According to PBEsol, lanthanum yttrium sulfide (LaYS3) in P3m1, #156 has a lowest zone-center optical phonon frequency (negative if imaginary) of 84.08 cm⁻¹, a direction-averaged optical dielectric constant of 7.448, a static refractive index n(0) averaged over directions of 2.729 and a birefringence Δn (ne − no) of -0.005.
According to MACE-MPA-0 (machine-learned potential), HgZnSeTe in R3m (-2% uniaxial strain along [0001]) has a lowest zone-center optical phonon frequency (negative if imaginary) of 26.77 cm⁻¹.
According to PBEsol, CuAu-I ordered In0.5Ga0.5As in P-4m2, #115 (ε_biax = +1.6% in the (001) plane) has a lowest zone-center optical phonon frequency (negative if imaginary) of 58.94 cm⁻¹.
At the SevenNet-l3i5 (machine-learned potential) level, Pt3FeB2 in Fmm2, #42 (remark: doubtful: it relaxed to a cell whose proportions differ from the given one's by over 8%) shows a lowest zone-center optical phonon frequency (negative if imaginary) of -84.55 cm⁻¹.
According to PET-OMat-S (machine-learned potential), Ge3C in Cm, #8 has a lowest zone-center optical phonon frequency (negative if imaginary) of 62.42 cm⁻¹.
At the PET-OMat-S+D3(BJ) (machine-learned potential) level, ZnKP in P63/mmc, #194 (ε_biax = +2% in the (0001) plane) shows a lowest zone-center optical phonon frequency (negative if imaginary) of 60.93 cm⁻¹.
At the PBEsol level, ordered Ge0.25Si0.75 in Fmm2, #42 (uniaxial strain ∥ [001]: -1%) shows a lowest zone-center optical phonon frequency (negative if imaginary) of 112.2 cm⁻¹.
At the PET-OMAD-S (machine-learned potential) level, TaNbCSi in R3m shows a lowest zone-center optical phonon frequency (negative if imaginary) of 129.7 cm⁻¹.
According to LDA, ordered Mg0.5Zn0.5Se in P-4m2, #115 has a lowest zone-center optical phonon frequency (negative if imaginary) of 70.18 cm⁻¹, a direction-averaged optical dielectric constant of 6.021 and a static refractive index n(0) averaged over directions of 2.454.
At the PET-OMat-S (machine-learned potential) level, AlInSc2N4 in C2/m, #12 shows a lowest zone-center optical phonon frequency (negative if imaginary) of 143.1 cm⁻¹.
At the LDA+U level, Pb2ZrTiO6 in I4/m shows a lowest zone-center optical phonon frequency (negative if imaginary) of -58.95 cm⁻¹.
At the WC level, GaAlBi2 in P3m1 shows a lowest zone-center optical phonon frequency (negative if imaginary) of 26.60 cm⁻¹.
According to PBEsol, Ga2InLuO6 in P-3m1, #164 (ε_biax = -1% in the (0001) plane) has a lowest zone-center optical phonon frequency (negative if imaginary) of 76.94 cm⁻¹.
At the PET-OMat-S (machine-learned potential) level, TiCoRuTa in P4mm, #99 shows a lowest zone-center optical phonon frequency (negative if imaginary) of 125.6 cm⁻¹.
At the PBEsol level, ordered Sn0.25Ge0.75 in P-6m2, #187 shows a lowest zone-center optical phonon frequency (negative if imaginary) of 34.88 cm⁻¹.
At the PBEsol level, zinc-blende GaN in F-43m (+1.2% biaxial strain in the (001) plane) shows a lowest zone-center optical phonon frequency (negative if imaginary) of 520.0 cm⁻¹ and a direction-averaged optical dielectric constant of 6.014. Measurements on unstrained GaN (zinc blende, F-43m) find an electronic permittivity of 5.35 (single crystal, 300 K).